Computed values

* tetragonal iridium dioxide (IrO$_{2}$) (#136), In$_{Ir}$: DFT-r2SCAN Bader charge of In 2.05 e, magnetic moment of In 0 μB, relaxation volume 5.9 Å³, shortest In-O distance 2.06 Å
* zinc-blende InP (F-43m), Be on In's site next to a vacancy of P, charge 0: DFT-r2SCAN (remark: the vacancy's electrons may be shared out unevenly) Bader charge of In (one atom 4.9 Å from the defect's centre) 0.82 e, Bader charge of In (mean over 2 atoms 5.0 Å from the defect's centre) 0.82 e, Bader charge of In (one atom 5.4 Å from the defect's centre) 0.81 e, Bader charge of P (one atom 5.6 Å from the defect's centre) -0.81 e
* C-type (bixbyite) In$_{2}$O$_{3}$(111) without adsorbates, surface In atom (bonded to 5 O, and to O of the adsorbate; 0.9 Å below the adsorbate-free surface's top heavy atom) beside intact adsorbed EtOH, coverage 0.56 × 10¹⁴ cm⁻²: r2SCAN on r2SCAN+rVV10 geometries Bader charge of In (ground state) 1.92 e, Bader charge of In (with the core hole, counting its charge) 2.35 e
* CuAu-type In$_{0.5}$Ga$_{0.5}$As, Vac$_{As}$–Si$_{Ga}$, In and Ga in alternate (001) planes (the real alloy is mostly random), charge 0, atom: In with 3 As at 2.69 to 2.76 Å and 1 In at 2.95 Å, 2.1 Å from the defect: DFT-r2SCAN (remark: the vacancy's electrons may be shared out unevenly) Bader charge of In (ground state) 0.54 e, change in the Bader charge of In (from the perfect crystal) -0.17 e
* interstitial In in amorphous Cu$_{50}$Zr$_{50}$, seeded in the largest open-volume sites and relaxed, site-averaged: DFT-r2SCAN (remark: a learned potential made the glass) Bader charge of In (at the easiest hop's saddle) -0.84 e, Bader volume of In (at the easiest hop's saddle) 23.6 Å³, magnetic moment of In (at the easiest hop's saddle) 0 μB, distance from In to its nearest atom (at the easiest hop's saddle) 2.58 Å
* hexagonal tungsten carbide (WC) (#187), diffusion of interstitial In: DFT-r2SCAN Bader charge of In (at the transition state) 0.30 e, magnetic moment of In (at the transition state) 0 μB, relaxation volume (at the transition state) 23.9 Å³, shortest In-C distance (at the transition state) 2.09 Å, shortest In-W distance (at the transition state) 2.34 Å
* clean InAs(110), surface In atom (bonded to 3 As, and to O of the adsorbate; 0.3 Å below the adsorbate-free surface's top heavy atom) beside the adsorbed product of the step MeOH → OMe* + H* (MeOH dissociates at a bond to H), coverage 0.64 × 10¹⁴ cm⁻²: r2SCAN on r2SCAN+rVV10 geometries (remark: the product may have lower forms) Bader charge of In (ground state) 1.08 e, Bader charge of In (with the core hole, counting its charge) 1.24 e